First-principles data

1. KMgHF2 (P63/mmc): DFT-HSE06 calculated min. direct gap 5.93 eV
2. Ge2 Ru2 Sc1 (I4/mmm): DFT-PBEsol magnetic moment 0.0 μ_B/atom
3. Sb1 Sc1 Se3 (Pnma): DFT-HSE06 calculated min. direct gap 1.72 eV
4. Mg4 N12 P6 Te1 (I-43m): derived from first-order quasi-harmonic phonons in HSE06 (with r²SCAN's k-mesh correction) adiabatic-to-isothermal elastic relaxation strength at room temperature with the HSE06 hybrid functional 1.27 parts per thousand
5. Al1 B2 Mo1 O6 (R-3): r²SCAN+U (remark: without LO-TO splitting) highest optical phonon frequency at Γ 1269 cm⁻¹
6. Ni1 Si2 V5 (P-4m2): DFT-PBEsol volume per atom 12 Å3/atom
7. Pt2 Te2 Zn1 (R-3m): r²SCAN+D4 density 11.52 g/cm3, energy relative to the most stable decomposition products 206 meV per atom, DOS at EF 0.53 per eV per atom
8. Fe1 Mn3 Y2 (R-3m): DFT-r2SCAN density 5.70 g/cm3, energy relative to the most stable decomposition products 87 meV per atom, cohesive energy 3.75 eV per atom, DOS at EF 0.88 per eV per atom
9. Cu2 Hg1 S2 Se2 Si1 (C2): DFT-r2SCAN lattice contribution to the thermal conductivity along a at room temperature (Boltzmann transport, r2SCAN functional) 1.12 W/m-K, r2SCAN lattice thermal conductivity κL in the b direction at room temperature from the phonon Boltzmann equation 1.35 W/m-K, phonon thermal conductivity along the c axis at room temperature from r2SCAN Boltzmann transport calculations 1.51 W/m-K, MFP below which phonons contribute 50% of κ_lat at room temperature (r²SCAN, BTE) 56.2 nm, mean κ_lat at room temperature with no phonon–isotope scattering (r2SCAN phonon BTE) 1.30 W/m-K, r2SCAN BTE 4ph share of heat-carrying phonon scattering at room temperature 24.6 %
10. Al2 Pt1 Ru1 (P4/mmm): DFT-r2SCAN volume per atom 14 Å3/atom
11. NiPtS2Cl2 (R-3m): DFT-HSE06 calculated min. direct gap 2.77 eV
12. ordered Sr0.5Ca0.5NiH3 (Fm-3m): DFT-r2SCAN lowest plasma energy Ep over electric-field directions 5.05 eV, ratio of the second-largest to the largest principal plasma energy 1, flat-surface solar absorptance 42 %, light transmittance τv of a layer of thickness 200 nm under daylight illumination 5 %, −ε′/ε″ (555 nm) 0.00, reflectance R at λ = 555 nm 12 %
13. Fe1 H6 Li1 Lu1 (F-43m): DFT-r2SCAN incompressibility 82 GPa
14. Hf1 K1 Sb2 (P21/c): a learned potential, on a structure that the potential relaxed and DFT didn't volume of the MLFF-optimized structure without DFT optimization 32.69 Å3/atom, ΔEf with both energy and relaxation from an ML potential instead of DFT -0.459 eV per atom, MLIP energy above competing phases (MLIP-relaxed structure, no DFT relaxation) 151 meV per atom
15. Al1 Li1 Si1 (Cmmm), (130)-oriented surface: DFT-r2SCAN (remark: perhaps lowered by a distortion) surface energy γ 0.1 J m-2
16. As4 Ga2 Sn1 Zn1 (I-42m): HSE06+D3 magnetic moment 0.0 μ_B/atom
17. O6 Pt2 Ti1 (Pbcn): r²SCAN+U, at 300 K with vibrations vibrationally corrected r²SCAN+U equilibrium volume at room temperature 10.69 Å3/atom
18. F4 Lu1 Rb1 (P21/c): DFT-r2SCAN magnetic moment 0.0 μ_B/atom
19. MgAl2Te4 (I-4), (102) surface: r²SCAN+rVV10 surface energy γ 0.6 J m-2
20. SrO2 (strontium peroxide) (I4/mmm): r²SCAN, of the electrons alone, at long wavelengths birefringence 0.082, index of refraction (n) 1.761
21. Cs3 Ge3 Hf2 Lu1 O16 Te1 (Cm), (021)-oriented surface: DFT-r2SCAN surface energy γ 0.8 J m-2
22. SmMn2O5 mullite: r²SCAN+U incompressibility 174 GPa
23. Al4 Ba1 O8 Pb1 (Pm): a fit to the RPA's screening (on r²SCAN's bands) range-separation parameter μ 1.32 Å⁻¹
24. Al4 Co8 Fe1 Sc3 (I4/mmm): DFT-PBEsol magnetic moment 0.3 μ_B/atom